Simulation summary

With DFT-r2SCAN, we obtain for Nb5Ru6Ge [Immm, No. 71] a mean imaginary part of the interband dielectric function from 800 to 2500 nm of 41. With DFT-r2SCAN, we obtain for Hf5PdSn3 [P6_3/mcm, No. 193] a mean imaginary part of the interband dielectric function from 800 to 2500 nm of 31. With DFT-r2SCAN, we obtain for Y8Pt3Se4S [R-3m, No. 166] a mean imaginary part of the interband dielectric function from 800 to 2500 nm of 17. Calculations on CaIrSiN [P4/nmm] with DFT-r2SCAN yield a mean imaginary part of the interband dielectric function from 800 to 2500 nm of 12. With DFT-r2SCAN, we obtain for Ag8Zn [I4/mmm, No. 139] a mean imaginary part of the interband dielectric function from 800 to 2500 nm of 12. Calculations on Hf [Cmcm, No. 63] with DFT-r2SCAN yield a mean imaginary part of the interband dielectric function from 800 to 2500 nm of 33. Calculations on Hf2PdSi2 [P4/mbm, No. 127] with DFT-r2SCAN yield a mean imaginary part of the interband dielectric function from 800 to 2500 nm of 29. With DFT-r2SCAN, we obtain for Hf6RhBi2 [P-62m, No. 189] a mean imaginary part of the interband dielectric function from 800 to 2500 nm of 30. Calculations on CaGaAl [P-6m2, No. 187] with DFT-r2SCAN yield a mean imaginary part of the interband dielectric function from 800 to 2500 nm of 4.8. With r²SCAN+rVV10, we obtain for MnVS4 [C2/m, No. 12] a mean imaginary part of the interband dielectric function from 800 to 2500 nm of 14. With DFT-r2SCAN, we obtain for V2RhIr3 [Cmmm] a mean imaginary part of the interband dielectric function from 800 to 2500 nm of 61. Calculations on PtSnSb [P2_1/c, No. 14] with DFT-r2SCAN yield a mean imaginary part of the interband dielectric function from 800 to 2500 nm of 14. With DFT-r2SCAN, we obtain for Pd5ZnSe [P4/mmm, No. 123] a mean imaginary part of the interband dielectric function from 800 to 2500 nm of 49. Calculations on ScPd5Si [P4/mmm, No. 123] with DFT-r2SCAN yield a mean imaginary part of the interband dielectric function from 800 to 2500 nm of 15. With DFT-r2SCAN, we obtain for Ti5Sn3As [P6_3/mcm, No. 193] a mean imaginary part of the interband dielectric function from 800 to 2500 nm of 33. Calculations on RhGa4Al [I4/mcm, No. 140] with DFT-r2SCAN yield a mean imaginary part of the interband dielectric function from 800 to 2500 nm of 34. With DFT-r2SCAN, we obtain for Ti4SnC2Sb [P-6m2, No. 187] a mean imaginary part of the interband dielectric function from 800 to 2500 nm of 35. Calculations on MoRhCu [Imm2, No. 44] with DFT-r2SCAN yield a mean imaginary part of the interband dielectric function from 800 to 2500 nm of 44. With DFT-r2SCAN, we obtain for Nb2V4C3P3 [C2/c, No. 15] a mean imaginary part of the interband dielectric function from 800 to 2500 nm of 36. With DFT-r2SCAN, we obtain for HfNbGa2 [Amm2, No. 38] a mean imaginary part of the interband dielectric function from 800 to 2500 nm of 24. Calculations on HfPd2Cu [Pmmn, No. 59] with DFT-r2SCAN yield a mean imaginary part of the interband dielectric function from 800 to 2500 nm of 20. Calculations on Hf6IrGa2 [P-62m, No. 189] with DFT-r2SCAN yield a mean imaginary part of the interband dielectric function from 800 to 2500 nm of 30. Calculations on Hf2Ir2Au [P4/mbm, No. 127] with DFT-r2SCAN yield a mean imaginary part of the interband dielectric function from 800 to 2500 nm of 40. With DFT-r2SCAN, we obtain for Hf2Ir3In2 [R-3m, No. 166] a mean imaginary part of the interband dielectric function from 800 to 2500 nm of 22.